crystal & case & theory & remark & adsorption energy of the intact molecule, negative when bound [eV] \\
\hline
amorphous Al2O3 with 7.2 F per nm² & tricarbonyl(trimethylenemethane)ruthenium adsorbed, 1.11 nm² cell & ωB97M-V//r2SCAN+rVV10 & not checked against measurements; one patch of a glass that a learned potential made; the slab has a lower form & -1.06 \\
amorphous Ta2O5 with 4.7 OH per nm² & acetylacetone (enol) adsorbed, 1.27 nm² cell & ωB97M-V//r2SCAN+rVV10 & not checked against measurements; one patch of a glass that a learned potential made; the slab has a lower form & -1.44 \\
clean (001) surface of C54-TiSi$_2$ & H2O adsorbed on a full inhibitor layer of (dimethylamino)trimethylsilane (bound by SiMe3(NMe2) → SiC3H9* + C2H6N*; 1.3 per nm²), simulation cell cross-section 1.57 nm² & optB88-vdW//r2SCAN+rVV10 & r2SCAN+rVV10 missed its lab check on layers' densities and losses; the slab has a lower form & -0.64 \\
amorphous Si3N4 with 4.3 NH2 and 4.3 NH per nm² & MoO2Cl2 adsorbed on a full inhibitor layer of 1,2,4-triazole (bound by triazole + NH2* → C2H2N3* + NH3; 3.4 per nm²), 1.16 nm² cell & optB88-vdW//r2SCAN+rVV10 & not checked against measurements; one patch of a glass that a learned potential made; the slab has a lower form & -1.29 \\